Calculated properties

Calculations on In3Al2GaAs3Sb3 (space group P31m, No. 157) with PBE0 yield a calculated band gap of 1.26 eV.